First-principles data

At the r²SCAN level, La4Ni3Rh (Pmm2) shows a hyperbolic bandwidth of 0.00 eV and an average interband dielectric loss factor ε″ over the 800–2500 nm band of 28.
According to r2SCAN+SOC, triclinic AgCdF6 (P-1) has an orbital moment per Ag atom for M ∥ [−0.64 1 −0.63] of 0.005 μ_B and an orbital moment per Ag atom for M ∥ [1 −0.14 −0.83] of 0.071 μ_B.